Formula & Space group & System & Functional & Remark & Substitution energy [eV] \\
\hline
trigonal Hf$_{3}$TiS$_{4}$Se$_{4}$ & P$\bar{3}$m1 & Br substitutional on S (Br$_{\mathrm{S}}$) (site 2 of 2), 1 in 12 & rev-vdW-DF2 & doubtful: it includes the strain energy of another functional's geometry & 0.35 \\
Ti & Fm-3m & Ta substituting for Ti, 1 in 27 & MS2 & doubtful: it includes the strain energy of another functional's geometry & 0.23 \\
tetragonal NbRh$_{2}$Al$_{3}$ & P4/mmm & Sn substitutional on Al (Sn$_{\mathrm{Al}}$) (8-fold site), 1 in 12 & HSE06 hybrid DFT & - & 2.35 \\
triclinic BaBiBS$_{4}$ & P$\bar{1}$ & In substitutional on B (In$_{\mathrm{B}}$), 1 in 6 & optB88-vdW & doubtful: it includes the strain energy of another functional's geometry & 1.24 \\
Co$_{12}$Mo$_{2}$TiW & P$\bar{6}$m2 & substitutional rhenium on the molybdenum site (Re$_{\mathrm{Mo}}$), 1 in 6 & MACE-MPA-0 (machine-learned potential) & - & 0.06 \\
orthorhombic Cu$_{2}$CdSnS$_{2}$Se$_{2}$ & Fmm2 & I substitutional on Se (I$_{\mathrm{Se}}$), 1 in 8 & DFT (PBEsol) & - & 0.67 \\
rhombohedral Zr$_{4}$RhCu$_{3}$ & R$\bar{3}$m & Pt substitutional on Rh (Pt$_{\mathrm{Rh}}$), 1 in 4 & r2SCAN+SOC & - & -0.47 \\
ZrTaIr2Si2 & P21/m & Nb substituting for Ta, 1 in 4 & OFR2 & doubtful: it includes the strain energy of another functional's geometry & -0.21 \\
rhombohedral TlBiSSe & R3m & Pb substitutional on Tl (Pb$_{\mathrm{Tl}}$), 1 in 7 & DFT (PBEsol) & doubtful & 0.38 \\
cubic UGa$_{3}$ & Pm$\bar{3}$m & Cd substitutional on Ga (Cd$_{\mathrm{Ga}}$), 1 in 24 & rVV10 & - & 0.78 \\
monoclinic Y$_{6}$AuAg$_{5}$ & P2/m & Zn substitutional on Au (Zn$_{\mathrm{Au}}$), 1 in 4 & r2SCAN meta-GGA & - & 1.11 \\
chalcopyrite CuAlSe$_{2}$ & I$\bar{4}$2d & In substitutional on Cu (In$_{\mathrm{Cu}}$), 1 in 10 & r2SCAN meta-GGA & - & 1.70 \\